Simulation summary

Si0.5Ge0.5(100) 2×1 with a single H bonded to each dimer atom, etch step (*Ge)(*GeH)(*Si)SiH + HF(g) → (*Ge)(*Si)SiHF + *GeH2 (HF breaking the Si-Ge dimer bond), reactant-state bonds at one Si centre: r(Si–H) = 1.49 Å, r(Si–Si) = 2.36 Å, r(Si–Ge) = 2.40/2.45 Å, cell area = 1.22 nm²; rev-vdW-DF2//r2SCAN+rVV10 (remark: not checked against measurements; one random arrangement of the alloy); adsorption energy before reaction (negative if bound): -0.19 eV; reaction energy (from the separated reactants to the product): -1.07 eV
amorphous In-Ga-Zn oxide (In:Ga:Zn = 1:1:2), O atom (bonded to 1 In, 1 Ga and 2 Zn at 1.91 to 2.36 Å), defect-free, quenched sample 3; r2SCAN (remark: such values missed their lab check; a learned potential made the glass; the sign means little, as η is near 1); quadrupole coupling C_Q of ¹⁷O: 3.43 MHz; field-gradient asymmetry η: 0.94